Calculated properties

When Y3B (R-3m) is calculated with DFT (r2SCAN), the density is 4.63 g/cm³, the energy above competing phases is 61 meV/atom, the cohesive energy is 4.81 eV/atom and the states at Fermi level is 0.60 per eV per atom.

When orthorhombic Mn3MoN4 (No. 62) is calculated with DFT (r2SCAN), the density is 5.09 g/cm³, the energy above competing phases is 65 meV/atom and the cohesive energy is 4.86 eV/atom.

We ran hybrid DFT (HSE06) on triclinic Sr3Ca3Ti2Ge4O18 (No. 1) and found that its calculated least direct gap is 4.59 eV and its calculated band gap with spin-orbit coupling is 4.59 eV.

When half-Heusler ZrNiSn (F-43m) is calculated with the RPA on formation and cohesion (on r2SCAN's orbitals) (remark: from hcp Zr and white Sn), the formation energy by the RPA is -0.78 eV per atom.

When monoclinic TlGeSe3 (No. 9) is calculated with DFT (r2SCAN), the calculated least direct gap is 1.69 eV.

When trigonal MnGaAlTe3Se (No. 156) is calculated with r2SCAN+rVV10, the formation energy is -0.5 eV per atom.

We ran DFT (r2SCAN) on cubic VCoRuSi (No. 216) and found that its formation energy is -0.5 eV per atom.

When NaLiTi2H2F12 (P1) is calculated with hybrid DFT (HSE06), the calculated least direct gap is 6.66 eV.